First-principles data

Ba2CaS3 in No. 71 was studied in DFT (LDA) (remark: doubtful: it includes the strain energy of another functional's geometry), where its formation energy per atom equals -2.19 eV per atom.

Within optB88-vdW, BaAsF in Cmcm (remark: doubtful: it includes the strain energy of another functional's geometry) is found to have a formation energy per atom of -2.49 eV per atom.

Within DFT-r2SCAN, Na5InS4 in No. 11 is found to have a formation energy per atom of -1.24 eV per atom.

Ti3Ag3S8 in No. 166 was studied in N12, where its formation energy per atom equals -0.70 eV per atom.

Within DFT-r2SCAN, MgLaSc2Pd4 in R-3m is found to have a formation energy per atom of -0.81 eV per atom.

ScZrAl in No. 107 was studied in DFT (LDA) (remark: doubtful: it includes the strain energy of another functional's geometry), where its formation energy per atom equals -0.30 eV per atom.

Within DFT-HSE06, Cu3NiAl4 in No. 123 is found to have a formation energy per atom of -0.34 eV per atom.

Within DFT-r2SCAN, Cu3Au5In in No. 44 is found to have a formation energy per atom of -0.05 eV per atom.

Ga2Te4S in No. 12 was studied in r2SCAN+rVV10 (remark: doubtful: it includes the strain energy of another functional's geometry), where its formation energy per atom equals -0.20 eV per atom.

Ir8AgPtCu2 in No. 44 was studied in GAM, where its formation energy per atom equals 0.28 eV per atom.

Within DFT-r2SCAN, Ca4IrRh2PtSi4 in No. 6 is found to have a formation energy per atom of -0.88 eV per atom.

BaSrPt2Ga2 in No. 164 was studied in PET-OMAD-S (machine-learned potential), where its formation energy per atom equals -0.76 eV per atom.